monoclinic ordered AlP0.8Sb0.2 in C2/m
functional: PET-OMat-S (machine-learned potential)
average volume per atom: 17.8 Å³/atom

LaPdIn4 in Cmcm
functional: hybrid DFT (HSE06)
theoretical bandgap energy: 0.00 eV

tetragonal Sn3La6O2 in I4/mmm, (101) facet, 4.8 Å thick film
functional: WC
remark: doubtful: it includes the strain energy of another functional's geometry
surface energy: 0.82 J m⁻²

tetragonal GaScCa in P4/nmm, neutral N_i, 24-atom supercell, referenced to the pure elements
functional: vdW-DF-cx
remark: doubtful: it includes the strain energy of another functional's geometry
formation energy: -2.36 eV